formula; symmetry; case; theory; remark; result
zincblende gallium antimonide; F-43m; Gaᵢ center; a hydrogen-like model (on r2SCAN+rVV10's band mass); a hydrogen-like estimate; "donor level below the CBM (DD-RSH-CAM) 0.00 eV; deepest defect level from the nearest band edge (DD-RSH-CAM) 0.00 eV"
M'-type lutetium tantalate; -; Zr_Ta center; the study of a defect in DD-RSH-CAM (with r2SCAN's lattice and size correction); -; "donor level below the CBM (DD-RSH-CAM) 5.21 eV; acceptor charge transition level (CTL) of the defect above E_V in DD-RSH-CAM 1.93 eV; deepest defect level from the nearest band edge (DD-RSH-CAM) 1.93 eV"
luzonite-type As₄Ga₃In; -; Gaᵢ center; a hydrogen-like model (on r2SCAN+rVV10's band mass); a hydrogen-like estimate; donor level below the CBM (DD-RSH-CAM) 0.00 eV
Hg₃MgTe₄; P-43m; Mgᵢ center; a hydrogen-like model (on r2SCAN+rVV10's band mass); a hydrogen-like estimate; "donor level below the CBM (DD-RSH-CAM) 0.00 eV; deepest defect level from the nearest band edge (DD-RSH-CAM) 0.01 eV"